{"compound": "AgHP2O6", "space_group": "C2/c, No. 15", "method": "r²SCAN+rVV10", "mean electron mass [electron masses]": 0.91}